Simulation summary

optB86b-vdW on r²SCAN geometries run on HfC (hafnium monocarbide) (space group Fm3̄m), dissolved Si, rich limits from the elemental reference phases or the onset of spontaneous vacancy formation, neglecting secondary compound phases (remark: the same calculation in r2SCAN missed its lab check; this route is in doubt) finished: equilibrium activation energy of diffusion by Hf vacancies, from its most stable site (Hf-rich) = 13.69 eV, equilibrium activation energy of diffusion by Hf vacancies, from its most stable site (C-rich) = 9.44 eV
PBEsol on r²SCAN geometries run on HfN (hafnium mononitride) (space group Fm3̄m), dissolved In, rich limits from the elemental reference phases or the onset of spontaneous vacancy formation, neglecting secondary compound phases (remark: the same calculation in r2SCAN missed its lab check) finished: equilibrium activation energy of diffusion by Hf vacancies, from its most stable site (Hf-rich) = 6.45 eV, equilibrium activation energy of diffusion by N vacancies, from its most stable site (Hf-rich) = 5.64 eV, equilibrium activation energy of diffusion by Hf vacancies, from its most stable site (N-rich) = 4.55 eV, equilibrium activation energy of diffusion by N vacancies, from its most stable site (N-rich) = 11.33 eV